Q: What does DFT-r2SCAN give for a F interstitial defect neighboring an O interstitial defect in germanium (using measured cell parameters, net charge -1) (remark: such values missed their lab check; one k-point can split like atoms by about 0.3 eV)?
A: The Ge 2p initial-state CLS (binding-energy scale, perfect-crystal reference) of one atom at a distance of 1.5 Å from the defect centre is -0.51 eV, the Ge 2p initial-state CLS (binding-energy scale, perfect-crystal reference) of one atom at a distance of 2.0 Å from the defect centre is -0.58 eV, the Ge 2p initial-state CLS (binding-energy scale, perfect-crystal reference) of one atom at a distance of 2.8 Å from the defect centre is -0.30 eV, the Ge 2p ΔBE (initial state, defective minus perfect crystal, 2-atom average at 3.0 Å from the defect center) is -0.46 eV, the Ge 2p initial-state CLS (binding-energy scale, perfect-crystal reference) of one atom at a distance of 3.5 Å from the defect centre is -0.61 eV and the Ge 2p ΔBE (initial state, defective minus perfect crystal, 2-atom average at 3.6 Å from the defect center) is -0.39 eV.

Task: estimate the DFT-r2SCAN result for interstitial Si in zinc-blende SiGe in F-43m (an ordered alloy, charge 0) (remark: such values missed their lab check; one k-point can split like atoms by about 0.3 eV).
Answer: Ge 2p ΔBE (initial state, defective minus perfect crystal, 2-atom average at 6.4 Å from the defect center) -0.17 eV

Q: What does DFT-r2SCAN give for N substituting for O neighboring a H interstitial defect in tetragonal germania (q = 0) (remark: such values missed their lab check)?
A: The Ge 2p initial-state CLS (binding-energy scale, perfect-crystal reference) of one atom at a distance of 2.0 Å from the defect centre is -0.13 eV, the Ge 2p ΔBE (initial state, defective minus perfect crystal, 2-atom average at 2.1 Å from the defect center) is -0.13 eV, the O 1s ΔBE (initial state, defective minus perfect crystal, 2-atom average at 2.3 Å from the defect center) is -0.09 eV, the O 1s ΔBE (initial state, defective minus perfect crystal, 2-atom average at 2.4 Å from the defect center) is -0.11 eV, the O 1s initial-state CLS (binding-energy scale, perfect-crystal reference) of one atom at a distance of 2.5 Å from the defect centre is 0.14 eV and the O 1s initial-state CLS (binding-energy scale, perfect-crystal reference) of one atom at a distance of 2.6 Å from the defect centre is -0.13 eV.